First-principles data

Calculations on W₃MoS₄Se₄ in P3m1 with PBE+D3(BJ) yield an electron band mass of 0.57 mₑ.
Calculations on ordered In₀.₇₅Al₀.₂₅N in Pm ((001)-plane biaxial strain: -1.5%) with GGA-PBEsol yield an electron band mass of 0.08 mₑ.
Calculations on ordered Ge₀.₅Si₀.₅O₂ in C2 (ε = +1.5% along [100], all other strain components zero) with GGA-PBE yield an electron band mass of 0.60 mₑ.
Calculations on ordered InTe₀.₅Se₀.₅ in Cm (-1.6% uniaxial strain parallel to [100]) with PBE+D4 (remark: doubtful: the gap is so narrow that the bands may be inverted) yield an electron band mass of 0.06 mₑ.
With DFT-LDA, we obtain for SnSiGe₂O₈ in P2/m (applied [001]–[010] shear of +1.12%) an electron band mass of 0.28 mₑ.
With PBE+D3(BJ), we obtain for ordered Ga₀.₅Al₁.₅O₃ in R3 (+3% uniaxial strain parallel to [0001]) an electron band mass of 0.37 mₑ.
With PBE+D3(BJ), we obtain for ordered InSe₀.₅S₀.₅ in P3̄m1 ((0001)-plane biaxial strain: +1%) an electron band mass of 0.09 mₑ.
When Si3N4 (amorphous) is measured, the electron mass is 0.5 m_e (film, approximate value). With GGA-PBEsol, we obtain for β-Si3N4 in P63/m (+2% biaxial strain in the (11-20) plane) an electron band mass of 0.50 mₑ.
With GGA-PBEsol, we obtain for YAlO₃ in Imma ((001)-plane biaxial strain: -2%) an electron band mass of 0.78 mₑ.
With revPBE, we obtain for Mg₃CdZn₂Se₆ in P3m1 an electron band mass of 0.14 mₑ.
With GGA-PBEsol, we obtain for Cu2InGaO4 in P-6m2 (remark: doubtful: the gap is so narrow that the bands may be inverted) an electron band mass of 0.47 mₑ.
Calculations on YSc₂In₂N₅ in R3m (biaxially strained by +3% in the (0001) plane, cell otherwise fixed) with GGA-PBE yield an electron band mass of 0.61 mₑ.